Calculated properties

We ran LAK on r2SCAN geometries on a Zn atom (with a share of the trapped electrons; neighbours O at 1.97, 1.99 and 2.07 Å; nearest metal Zn at 2.51 Å; 1.59 Å from the defect) at an O vacancy (charge 0; the missing O was bonded to 4 Zn; nearest metals Zn at 1.6 Å, Zn at 1.8 Å, Zn at 1.8 Å, Zn at 2.2 Å and Zn at 2.7 Å) in amorphous In-Zn mixed oxide with a molar In-to-Zn ratio of 1:5 (remark: such values missed their lab check; a learned potential made the glass; it may ionize in a larger cell) and found that its quadrupole coupling C_Q of ⁶⁷Zn is -21.5 MHz and its field-gradient asymmetry η is 0.53.
We ran HSE06 on r2SCAN geometries on a Zn atom (bonded to 4 O; 2.75 Å from the defect) at interstitial H (charge -1; as H on metal; nearest metals In at 1.8 Å, Zn at 2.5 Å, Zn at 2.6 Å, Zn at 2.7 Å and Zn at 3.2 Å) in amorphous In-Zn mixed oxide with a molar In-to-Zn ratio of 1:3 (remark: such values missed their lab check; a learned potential made the glass; usually not the lowest form at this charge) and found that its quadrupole coupling C_Q of ⁶⁷Zn is -22.5 MHz.